Simulation summary

| crystal | space group | case | functional | remark | result | experiment |
|---|---|---|---|---|---|---|
| LaInO3 | R-3 | - | hybrid DFT (HSE06) | - | E_f -2.50 eV per atom | - |
| In3AsSe3 | Cm | (001) slab | r2SCAN+rVV10 | may be polar | surface energy γ 0.62 J/m2 | - |
| cinnabar HgTe | P3121 | temperature: 300, bands: hse06, carriers: electrons, doping: 19 | r2SCAN's bands fitted to HSE06's (with spin-orbit coupling) | - | HSE06+SOC band gap of the bands used 0.91 eV | - |
| Li3Ti4PdPt3In3Sn | R3m | - | hybrid DFT (HSE06) | - | calculated band-gap energy 1.09 eV | - |
| CuAl2 | Cmce | - | r2SCAN+rVV10 | - | D_calc 4.28 g/cc; energy above the convex hull of competing phases 31 meV per atom; E_coh per atom 4.04 eV per atom; electronic DOS g(EF) 0.20 per eV per atom | CuAl2 (I4/mcm): density 4.35 g/cm³ |
| InS | P6_3/mmc | - | r2SCAN+rVV10 with independent particles and HSE06's gap | - | variation of the optical absorption onset with polarisation 1.36 eV; IPA optical dielectric constant 6.53; theoretical maximum solar cell efficiency for a film 500 nm thick 24.5 %; α(589 nm) 2.13 per μm | - |
| Cu2O3 | Fdd2 | temperature: 900, bands: hse06, carriers: electrons, doping: 19 | perturbation theory (r2SCAN) | - | electronic dielectric constant supplied to AMSET 14.8 | - |
| ordered Hf0.5Ti0.5Ta2O4N2 | P2_1 | - | hybrid DFT (HSE06) | - | net magnetization 0.00 Bohr magnetons per atom | - |